compound & space group & case & functional & result \\
\hline
Ga$_{2}$PAs & - & slab model of the (110) surface, about 10 Å thick & HSE06 & calculated bandgap 1.19 eV \\
ClN$_{3}$Pb & P2$_{1}$/m & O on the Cl site (O$_{Cl}$), 1 of 6 replaced & optB88-vdW & calculated widest band gap in the vicinity of the Fermi level 2.881 eV; calculated E$_{LUMO}$ − E$_{HOMO}$ 0.000 eV \\
LiLuTe2 & R-3m & (11-20) surface, 10.5 Å film & mBEEF & ionization energy 5.12 eV \\
La2Rh3PtP4 & C222 & neutral La vacancy, 30-atom cell & HSE06 & density of states within about 0.4 eV of the Fermi energy 0.383 states/eV per atom \\